Q: What does rev-vdW-DF2 give for CuSiS3 (No. 12) (remark: doubtful: it includes the strain energy of another functional's geometry)?
A: The E_form is -0.51 eV atom⁻¹.

Q: What does rVV10 give for GaAlTe3 (No. 36)?
A: The E_form is -0.31 eV atom⁻¹.

Q: What does PET-OMAD-S (machine-learned potential) give for Mg2CdZnSe4 (No. 38)?
A: The E_form is -0.90 eV atom⁻¹.

Task: estimate the PET-OMat-S (machine-learned potential) result for TbCuP2 (No. 119).
Answer: E_form -0.83 eV atom⁻¹

Q: What does rVV10 give for AlIn3Te8 (No. 8)?
A: The E_form is -0.17 eV atom⁻¹.

Task: estimate the SevenNet-l3i5 (machine-learned potential) result for Rh4Zn3Al (No. 139).
Answer: E_form -0.62 eV atom⁻¹

Task: estimate the DFT-HSE06 result for pyrochlore yttrium hafnate (No. 227) (remark: doubtful: it includes the strain energy of another functional's geometry).
Answer: E_form -3.68 eV atom⁻¹

Task: estimate the DFT-r2SCAN result for Sr2AuP (No. 160).
Answer: E_form -1.01 eV atom⁻¹

Task: estimate the MACE-MPA-0+D3(BJ) (machine-learned potential) result for Ba4Tl3InAs4 (No. 8).
Answer: E_form -0.69 eV atom⁻¹

Task: estimate the r²SCAN-L result for Cs2Ta2TeSSe4 (No. 1) (remark: doubtful: it includes the strain energy of another functional's geometry).
Answer: E_form -1.09 eV atom⁻¹

Task: estimate the DFT-PBEsol result for LiAgSO4 (No. 82).
Answer: E_form -1.42 eV atom⁻¹

Q: What does DFT-PBEsol give for Cd3HgSSe3 (No. 38)?
A: The E_form is -0.48 eV atom⁻¹.

Task: estimate the DFT-HSE06 result for LuSc2Co3C6 (No. 5).
Answer: E_form -0.26 eV atom⁻¹

Q: What does PET-MAD-S 1.6 (machine-learned potential) give for CdTl4Sb4S (No. 160)?
A: The E_form is -0.04 eV atom⁻¹.

Task: estimate the rev-vdW-DF2 result for TiNbAl (P63/mmc) (remark: doubtful: it includes the strain energy of another functional's geometry).
Answer: E_form -0.33 eV atom⁻¹

Task: estimate the DFT-PBEsol result for RbBiOTe (R3m).
Answer: E_form -0.83 eV atom⁻¹